Simulation summary

r2SCAN predicts that IrSc2O5 (No. 166) (remark: the magnetic order is undecided) has a magnetization M of 0.07 μ_B/atom.